Calculated properties

| Crystal | Space group | System | Functional | Remark | Result |
|---|---|---|---|---|---|
| iridium oxide | #136 | dissolved La, chemical potentials bounded by the elemental phases or spontaneous vacancy formation, competing compounds not considered | RPBE on r2SCAN geometries | the same calculation in r2SCAN missed its lab check; this route is in doubt | equilibrium activation energy of diffusion by Ir vacancies, from its most stable site (Ir-rich) 5.51 eV; equilibrium activation energy of diffusion by Ir vacancies, from its most stable site (O-rich) 3.69 eV |
| iridium monosilicide | #62 | dissolved Y, chemical potentials bounded by the elemental phases or spontaneous vacancy formation, competing compounds not considered | RPBE on r2SCAN geometries | the same calculation in r2SCAN missed its lab check; this route is in doubt | equilibrium activation energy of diffusion by Ir vacancies, from its most stable site (Ir-rich) 3.88 eV; equilibrium activation energy of diffusion by Ir vacancies, from its most stable site (Si-rich) 1.88 eV |